{"formula": "low-cristobalite SiO₂ (101) facet terminated by single silanols at 4.9/nm²", "case": "surface O atom (bonded to H and Si, and to Hf of the adsorbate; level with the adsorbate-free surface's top heavy atom) beside the adsorbed product of the step O-Hf(NEtMe)3* + Me2NNH2 → O-Hf(NEtMe)2(NHNMe2)* + HNEtMe (earlier: Hf(NEtMe)4 binds at O-H and loses NEtMe as HNEtMe), coverage 0.61 × 10¹⁴ cm⁻²", "xc": "HSE06 ΔSCF on r2SCAN+rVV10 geometries", "remark": "its lab check passed, but had no case like this; the product may have lower forms", "O 1s XPS binding energy referred to the vacuum level of the surface before adsorption and calibrated to a single measured peak [eV]": 538.84, "O 1s binding energy shift relative to the substrate peak [eV]": 0.89}
{"formula": "amorphous HfO2 with 6.7 F per nm²", "xc": "HSE06 ΔSCF on r2SCAN+rVV10 geometries", "remark": "its lab check passed, but had no case like this; one small patch, and a learned potential made the glass; the surface is metastable, as it has a lower form", "O 1s core-electron binding energy (CEBE) in the slab interior at ~7 Å depth, referred to vacuum and anchored to one measured line [eV]": 535.63}